formula & space group & case & method & remark & surface energy [J/m2] \\
\hline
tetragonal Sr$_{2}$La$_{4}$Sn$_{3}$O$_{2}$ & #139 & (101) facet, 4.8 Å thick film & vdW-DF-C09 & doubtful: it includes the strain energy of another functional's geometry & 0.93 \\
monoclinic manganese gallate & #12 & (010) facet, 7.5 Å thick film & SevenNet-l3i5 (machine-learned potential) & not the ground state & 1.04 \\
orthorhombic Y$_{3}$Sn$_{7}$ & #65 & (100) facet, 4.4 Å thick film & r2SCAN+rVV10 & - & 0.93 \\
trigonal Sn$_{3}$Ge$_{4}$C & #156 & (11$\bar{2}$0) facet, 6.1 Å thick film & HSE06 & doubtful: it includes the strain energy of another functional's geometry & 0.50 \\
tetragonal BaGeAs$_{2}$ & #122 & (110) facet, 13.2 Å thick film & PBEsol & - & 0.46 \\
orthorhombic Ca$_{3}$CrN$_{3}$ & #63 & (001) facet, 7.5 Å thick film & PBEsol & - & 0.86 \\
orthorhombic PuPt & #63 & (001) facet, 4.2 Å thick film & LDA & doubtful: it includes the strain energy of another functional's geometry & 1.55 \\
tetragonal HfNi$_{8}$ & #139 & (100) facet, 7.6 Å thick film & HISS & doubtful: it includes the strain energy of another functional's geometry & 1.50 \\
tetragonal TiSiC$_{2}$ & #115 & (100) facet, 11.1 Å thick film & PBEsol & - & 2.09 \\
tetragonal BaPd$_{2}$InGe & #129 & (100) facet, 9.0 Å thick film & LDA & doubtful: it includes the strain energy of another functional's geometry & 1.02 \\
Co3Ni8 & C2/m & (100) surface, 11.3 Å film & HSE06 & doubtful: it includes the strain energy of another functional's geometry & 1.82 \\
monoclinic AgCd$_{2}$GaSe$_{4}$ & #8 & (010) facet, 10.4 Å thick film & TM & doubtful: it includes the strain energy of another functional's geometry & 0.26 \\
AlB2-type scandium diboride & - & (10$\bar{1}$1) facet, 8.5 Å thick film & vdW-DF3-opt2 & doubtful: it includes the strain energy of another functional's geometry & 2.67 \\
rhombohedral calcium zirconate & #148 & (0001) facet, 10.1 Å thick film & PBEsol & - & 0.91 \\
Ir2Rh & I4/mmm & (001) surface, 11.4 Å film & MS0 & doubtful: it includes the strain energy of another functional's geometry & 3.54 \\
monoclinic Ti$_{7}$Mn$_{2}$ & #12 & (110) facet, 11.5 Å thick film & r2SCAN+rVV10 & - & 2.55 \\